DFT results

According to rVV10, SbSe2S3F (#1) has an average volume per atom of 24.9 Å3/atom.